Formula, Space group, Case, Functional, Remark, Result
monoclinic zirconium dioxide, No. 14, "Zr vacancy (V_Zr), charge -1, spin 1/2, about C1 symmetry, nucleus: O with 1 O at 1.31 Å and 1 Zr at 2.75 Å, part of the defect and with the most spin", r2SCAN on HSE06 geometries, the state is in doubt, electric quadrupole interaction constant eQV_zz/h of O-17 17.5 MHz; Voronoi spin population of the atom 0.612 electrons
gas-phase dissociation In(hmds)⁺ → In⁺ + hmds, -, hmds: bis(trimethylsilyl)amido, ωB97M-V//ωB97X-D3(BJ), not checked against measurements, 0 K dissociation energy 1.63 eV
gas-phase dissociation Rh(EtCp)(CO) → Rh(CO) + EtCp, -, -, B2GP-PLYP-D3(BJ)//ωB97X-D3(BJ), not checked against measurements; a ground state's spin is unsure, bond dissociation energy at 0 K 3.26 eV
Si (Fd-3m) with Ga on 0.781% of the Si sites (3.9×10²⁰ cm⁻³), -, "periodic array of neutral dopants, at the undoped r2SCAN lattice, no spin-orbit coupling", r2SCAN meta-GGA, not checked against measurements, "root-mean-square matrix element for hole scattering by dopants, multiplied by the cell volume, at wavevector transfer 0.50 Å⁻¹ and 0.23 eV from the band edge 51 eV Å³"
the aqueous cleavage of the Si-Si bond of Si(SiH3)F2-SiH3 (a cluster model of silicon) by water (helped by NH3), -, "3 further explicit waters, etchant at 1 mol/L, associative path", ωB97M-V/SMD//B3LYP-D4, this method missed its lab check, "electronic energy change on forming the reactant complex from the isolated reactants -40.9 kJ/mol; TS1 electronic energy relative to infinitely separated reactants (Si-O bond forming, 2 H transfers) -23.8 kJ/mol; electronic energy of the adduct intermediate relative to the separated reactants -91.9 kJ/mol; electronic energy of the second transition state relative to the separated reactants (Si-Si breaks and H transfer) -37.7 kJ/mol; product complex (PC) electronic energy relative to infinitely separated reactants -200.0 kJ/mol"
aluminum nitride, No. 186, "recoiling N atom, wurtzite structure, bonded to 4 Al, 192-atom cell at 0 K, kicked along [-0.79 -0.21 1 -0.34], 40° from pointing at a bonded neighbour, on a line that passes 1.2 Å from the Al atom 1.5 Å ahead, one trajectory after a recoil of 29.7 eV", PBEsol on r2SCAN geometries, not checked against measurements, "highest potential energy of any trajectory frame, referenced to the ideal crystal 21.84 eV"
Ga–P bond cleavage in GaCl₂(H₂O)-PH₂ (a cluster model of GaP) by HF in aqueous solution, -, "3 further explicit waters, etchant at 1 mol/L, an alternative to the lowest path found, a path on which the metal first binds the new group", ωB97M-V/C-PCM//B3LYP-D4, "this method missed its lab check; the metal has fewer neighbors than in many solids, so may react far more easily than its film; the metal may hold too few waters; ωB97M-V's barriers on metals are below measured ones", Gibbs free energy of activation ΔG‡ at 25 °C for the greatest climb from the reactants or any previously reached minimum 51.0 kJ/mol
V₃GeC, No. 63, "r2SCAN structure, axes a < c < b", HSE06 hybrid DFT, -, "ballistic-limit conductance per cross-sectional area, current crossing the (111) plane 0.421 ×10¹⁵ S/m²"